Computed values

When Mn15O28 in P-1 is calculated with r2SCAN+U, the volume is 11.5 Å³ per atom.
When CaCo2Si3 in Cmcm is calculated with r²SCAN, the elastic constant (C44) is 83.7 GPa, the elastic constant (C55) is 70.9 GPa and the elastic constant (C66) is 69.7 GPa.
We ran r²SCAN on Ti4V9Al11 in Cmmm and found that its field gradient Vzz (Ti) is -1.57 ×10²¹ V/m², its field gradient's asymmetry (Ti) is 0.72, its quadrupole coupling size (Ti) is 9.37 MHz and its highest NQR line (Ti) is 1.90 MHz.
We ran r²SCAN on the barium ruthenium germanide BaRu2Ge2 in I4/mmm and found that its states at the Fermi level per eV per atom of its element (Ba 5d) is 0.29, its states at the Fermi level per eV per atom of its element (Ru 4d) is 0.51, its states at the Fermi level per eV per atom of its element (Ge 4s) is 0.024 and its states at the Fermi level per eV per atom of its element (Ge 4p) is 0.20.
When Ag2TeSe3 in Cc is calculated with r2SCAN+rVV10, the states at the Fermi level is 0.059 per eV per atom.
We ran r²SCAN on Sc2AlGe2 in C2/m and found that its nearest neighbours (Al–Ge) is 2.50 Å, its nearest neighbours (Ge–Ge) is 2.55 Å and its nearest neighbours (Sc–Ge) is 2.80 Å.
When KV2(P2O7)2 in P-1 is calculated with r2SCAN+U, the magnetisation is 0.12 T and the spin polarisation at Fermi level is 100 %.
We ran r2SCAN + spin-orbit coupling on CaSe4Br6 in P-1 and found that its valence spin splitting is 0.00 meV, its valence spin splitting coefficient α is 0.00 eV Å, its conduction spin splitting is 0.00 meV and its conduction spin splitting coefficient α is 0.00 eV Å.